Computed values

Within rSCAN, SrCaPI [#25] (remark: doubtful: it includes the strain energy of another functional's geometry) is found to have an E_f of -1.35 eV atom⁻¹.